| Crystal | Space group | System | Method | Remark | Electron effective mass [electron masses] |
|---|---|---|---|---|---|
| Mg$_3$CdHgSeTe$_4$ | P1, #1 | - | GLLB-SC | - | 0.19 |
| Sn$_2$O$_3$ | C2/m, #12 | ultrathin sheet, number of layers: 1 | r²SCAN+D3(BJ)-ATM | doubtful | 0.83 |
| RbK2OCl | P4/mbm | - | DFT-r2SCAN | - | 0.42 |
| CaYPS | R3m, #160 | - | DFT-HSE06 | doubtful | 0.31 |
| Y$_2$SSeH$_2$ | P$\bar{3}$m1, #164 | - | DFT-PBEsol | - | 0.27 |
| In$_4$SiCS$_2$ | I$\bar{4}$2m, #121 | - | MS1 | - | 0.08 |
| CdZn4Se3Te2 | Imm2 | - | vdW-DF-C09 | - | 0.08 |
| BaBiS$_2$F | P4/nmm, #129 | - | DFT-HSE06 | - | 0.19 |
| CsRb$_4$Br$_5$ | Immm, #71 | - | DFT-r2SCAN | - | 0.39 |
| Mo2SSe2Te | Cm | sheet, 2 layers | rVV10 | doubtful | 0.61 |
| GaAlIn3BP6 | Cm | - | DFT-r2SCAN | - | 0.42 |
| RbAg$_3$Se$_2$ | P$\bar{3}$m1, #164 | - | DFT-r2SCAN | - | 0.38 |
| CdSiSbAs | I2$_1$2$_1$2$_1$, #24 | - | DFT-r2SCAN | - | 0.06 |
| Zr$_2$TiSnO$_8$ | C222, #21 | - | v2-sregTM | - | 3.27 |
| LaY$_2$Sc$_3$O$_9$ | Cm, #8 | - | DFT-r2SCAN | - | 1.10 |
| FrAgSnCl$_4$F$_2$ | C2, #5 | - | DFT-HSE06 | - | 0.66 |
| CsHgBrICl | P21/m | - | DFT-PBEsol | - | 0.57 |
| MgZn$_4$SeS$_4$ | Cm, #8 | - | PBEsol+D3(BJ) | - | 0.17 |
| KCaBrI$_2$ | P2$_1$/m, #11 | - | HISS+SOC | - | 0.65 |
| Tl$_2$CSe$_3$ | C2/c, #15 | - | mBEEF | doubtful | 1.52 |
| SrMg$_5$Se$_6$ | C2/m, #12 | - | DFT-PBEsol | doubtful | 0.15 |
| Sr$_2$CaPbSe$_4$ | P2/m, #10 | - | DFT-r2SCAN | doubtful | 0.32 |
| Sr$_2$Ta$_2$O$_7$ | C2/m, #12 | - | DFT-r2SCAN | doubtful | 2.10 |
| MgP$_2$ | Pna2$_1$, #33 | - | GLLB-SC | - | 0.52 |